Formula & Symmetry & System & Method & Remark & Thermoelectric power (TEP) at 900 K with doping of 1e+18 per cubic centimetre [μV/K] & Thermoelectric power (TEP) at 900 K with doping of 1e+19 per cubic centimetre [μV/K] & Thermoelectric power (TEP) at 900 K with doping of 1e+20 per cubic centimetre [μV/K] & Thermoelectric power (TEP) at 900 K with doping of 1e+21 per cubic centimetre [μV/K] \\
\hline
ZrTe$_{3}$ & P2$_{1}$/m & mobile holes (h⁺) & HSE06 + SOC & - & -52 & -52 & -54 & -68 \\
CuN$_{3}$ & I4$_{1}$/amd & mobile holes (h⁺) & r2SCAN + SOC & The undoped crystal's own electrons and holes change the coefficient by 10 μV/K or more up to 10¹⁸ per cm³ at 900 K, and the second set's often at heavier doping and lower temperature too. Those values hang on the gap, and on giving electrons and holes the same relaxation time. r2SCAN usually makes a gap too narrow. HSE06 gives these bands a gap of 2.03 eV & 623 & 522 & 330 & 168 \\